Computed values

With r2SCAN+D3(BJ)-ATM, we obtain for tetragonal V2Rh2ZnIn [P4mm] a ΔH_mix relative to VRhZn (P4/nmm) and VRhIn (P4/nmm) of 52.58 meV atom⁻¹.